First-principles data

Ru₃Ti₃AsP₂ in P3, spin-orbit: if heavy by anisotropic Eliashberg theory in r²SCAN => superconducting temperature by anisotropic Eliashberg theory in r2SCAN, with any correction for spin-orbit coupling 24.2 K
Li2BC11 in Pmm2, spin-orbit: if heavy by anisotropic Eliashberg theory in r²SCAN => superconducting temperature by anisotropic Eliashberg theory in r2SCAN, with any correction for spin-orbit coupling 0.0 K
V₂BeSi₃ (vanadium beryllium silicide) in C222₁, spin-orbit: if heavy by anisotropic Eliashberg theory in r²SCAN => superconducting temperature by anisotropic Eliashberg theory in r2SCAN, with any correction for spin-orbit coupling 0.0 K
antiperovskite InSc₃N by anisotropic Eliashberg theory in r²SCAN => superconducting temperature by anisotropic Eliashberg theory in r2SCAN, with any correction for spin-orbit coupling 0.0 K
Zr₃Al₂ intermetallic in P4₂/mnm, spin-orbit: if heavy by anisotropic Eliashberg theory in r²SCAN => superconducting temperature by anisotropic Eliashberg theory in r2SCAN, with any correction for spin-orbit coupling 9.3 K
VCoB3 in Cmcm, spin-orbit: if heavy by anisotropic Eliashberg theory in r²SCAN => superconducting temperature by anisotropic Eliashberg theory in r2SCAN, with any correction for spin-orbit coupling 0.0 K
Be₃TiN₃ (beryllium titanium nitride) in P6₃/mmc, spin-orbit: if heavy by anisotropic Eliashberg theory in r²SCAN => superconducting temperature by anisotropic Eliashberg theory in r2SCAN, with any correction for spin-orbit coupling 6.9 K
ThSi2-type BaGe₂ in I4₁/amd, spin-orbit: if heavy by anisotropic Eliashberg theory in r²SCAN => superconducting temperature by anisotropic Eliashberg theory in r2SCAN, with any correction for spin-orbit coupling 4.8 K
Sc₂Mo₂C₃ (scandium molybdenum carbide) in C2/m, spin-orbit: if heavy by anisotropic Eliashberg theory in r²SCAN => superconducting temperature by anisotropic Eliashberg theory in r2SCAN, with any correction for spin-orbit coupling 0.0 K
L12 Rh₃V, spin-orbit: if heavy by anisotropic Eliashberg theory in r²SCAN => superconducting temperature by anisotropic Eliashberg theory in r2SCAN, with any correction for spin-orbit coupling 0.0 K
CrRu₃B₈ (chromium ruthenium boride) in P6̄m2, spin-orbit: if heavy by anisotropic Eliashberg theory in r²SCAN => superconducting temperature by anisotropic Eliashberg theory in r2SCAN, with any correction for spin-orbit coupling 0.0 K
MnGaSi (manganese gallium silicide) in I4/mmm by anisotropic Eliashberg theory in r²SCAN => superconducting temperature by anisotropic Eliashberg theory in r2SCAN, with any correction for spin-orbit coupling 0.2 K
ScTiAl6 in Fm-3m, spin-orbit: if heavy by anisotropic Eliashberg theory in r²SCAN => superconducting temperature by anisotropic Eliashberg theory in r2SCAN, with any correction for spin-orbit coupling 0.0 K
V₃B₇ (vanadium boride) in P6/m, spin-orbit: if heavy by anisotropic Eliashberg theory in r²SCAN => superconducting temperature by anisotropic Eliashberg theory in r2SCAN, with any correction for spin-orbit coupling 0.0 K
YSc₂Zr₂N₅ (yttrium scandium zirconium nitride) in C2/m by anisotropic Eliashberg theory in r²SCAN => superconducting temperature by anisotropic Eliashberg theory in r2SCAN, with any correction for spin-orbit coupling 1.3 K
Ti2Nb3B2 in Pmmn, spin-orbit: if heavy by anisotropic Eliashberg theory in r²SCAN => superconducting temperature by anisotropic Eliashberg theory in r2SCAN, with any correction for spin-orbit coupling 8.2 K
Sr2Pd in Pnma by anisotropic Eliashberg theory in r²SCAN => superconducting temperature by anisotropic Eliashberg theory in r2SCAN, with any correction for spin-orbit coupling 0.0 K
Mo₂CuIn₈ intermetallic in P4/mmm, spin-orbit: if heavy by anisotropic Eliashberg theory in r²SCAN => superconducting temperature by anisotropic Eliashberg theory in r2SCAN, with any correction for spin-orbit coupling 0.0 K
TcRu intermetallic in Pmma, spin-orbit: if heavy by anisotropic Eliashberg theory in r²SCAN => superconducting temperature by anisotropic Eliashberg theory in r2SCAN, with any correction for spin-orbit coupling 5.9 K
Na5B6C6 in P-31m, spin-orbit: if heavy by anisotropic Eliashberg theory in r²SCAN => superconducting temperature by anisotropic Eliashberg theory in r2SCAN, with any correction for spin-orbit coupling 77.3 K
MoNb₄SiP₂ in I4/mcm, spin-orbit: if heavy by anisotropic Eliashberg theory in r²SCAN => superconducting temperature by anisotropic Eliashberg theory in r2SCAN, with any correction for spin-orbit coupling 1.3 K
Li₂RhH₃ (lithium rhodium hydride) in Immm, spin-orbit: if heavy by anisotropic Eliashberg theory in r²SCAN => superconducting temperature by anisotropic Eliashberg theory in r2SCAN, with any correction for spin-orbit coupling 1.0 K
TiNb₂Cu intermetallic in P4/nmm by anisotropic Eliashberg theory in r²SCAN => superconducting temperature by anisotropic Eliashberg theory in r2SCAN, with any correction for spin-orbit coupling 10.9 K
Y6Al2O in Fm-3m, spin-orbit: if heavy by anisotropic Eliashberg theory in r²SCAN => superconducting temperature by anisotropic Eliashberg theory in r2SCAN, with any correction for spin-orbit coupling 2.0 K